First-principles data

At the PBEsol ΔSCF on r2SCAN+rVV10 geometries level, a Ge atom (bonded to 4 H) of intact adsorbed GeH4 on clean β-Si3N4(0001) slab (surface coverage 0.67 nm⁻²) (remark: its lab check passed, but had no case like this; the surface is metastable, as it has a lower form; a 3p hole stands in for the 3d one; at best metastable, as a reacted form is lower) shows a core-level Ge 3d5/2 binding energy (from the vacuum level of the adsorbate-free surface, calibrated to one measured line) of 36.45 eV.
According to r2SCAN ΔSCF on r2SCAN+rVV10 geometries, a surface Ge atom (bonded to 3 Ge, and to I of the adsorbate; 0.7 Å below the adsorbate-free surface's top heavy atom; one of 4 alike) beside reacted SiI4 (split into I2Si (on Ge) and 2 × I (on Ge)) on bare (100)-oriented germanium surface with asymmetric dimers in a primitive (2×2) pattern (surface coverage 0.78 nm⁻²) (remark: its lab check passed, but had no case like this; a 3p hole stands in for the 3d one; other products may be lower) has a core-level Ge 3d5/2 binding energy (from the vacuum level of the adsorbate-free surface, calibrated to one measured line) of 34.04 eV, a core-level Ge 3d5/2 binding-energy shift (relative to the substrate's own line) of 0.24 eV, an initial-state part of the Ge 3d5/2 shift (relative to the substrate's own line) of 0.24 eV and a final-state (screening) part of the Ge 3d5/2 shift (relative to the substrate's own line) of 0.00 eV.